hexagonal AlAgZr in P-62m, lattice parameters set to ZrPtAl values
functional: DFT (r2SCAN)
remark: doubtful: it relaxed to a cell whose proportions differ from the given one's by over 8%
density of states within about 0.2 eV of the Fermi energy: 0.449 states/eV per atom
G_VRH: 58.13 GPa
Hill-averaged Young's modulus: 154.8 GPa
C11: 217.2 GPa
C12: 97.49 GPa
C13: 141.2 GPa

trigonal VW2S4Te2 in P3m1
functional: DFT-LDA
density of states within about 0.2 eV of the Fermi energy: 0.426 states/eV per atom

NbTi6Mo in P4/mmm, on the lattice of NbW6Mo
functional: DFT (PBEsol)
density of states within about 0.2 eV of the Fermi energy: 1.935 states/eV per atom

cubic Mo3Al in Fm-3m
functional: LDA (VWN)+SOC
density of states within about 0.2 eV of the Fermi energy: 0.832 states/eV per atom
Fermi-surface average of v_F: 4.314 10⁵ m/s

MnPd8 in I4/mmm, -1.5% biaxial strain in the (110) plane
functional: hybrid DFT (HSE06)
density of states within about 0.2 eV of the Fermi energy: 0.432 states/eV per atom
DOS spin polarization near E_F: -59.32 %
largest on-site spin moment: 4.417 μ_B
strain-induced change in total energy: 4.405 meV atom⁻¹
avg. in-plane stress (+ = tension): -3.244 GPa

trigonal InPd3NiSb in P3m1
functional: DFT (PBEsol)
density of states within about 0.2 eV of the Fermi energy: 0.555 states/eV per atom

tetragonal RhFe3Hf4 in P4/mmm
functional: PBEsol+SOC
density of states within about 0.2 eV of the Fermi energy: 0.583 states/eV per atom
largest on-site spin moment: 0.543 μ_B
largest orbital moment magnitude on any atom: 0.015 μ_B

triclinic Cu4Co2Al in P1
functional: DFT (PBEsol)
density of states within about 0.2 eV of the Fermi energy: 0.759 states/eV per atom
DOS spin polarization near E_F: -45.66 %
largest on-site spin moment: 1.184 μ_B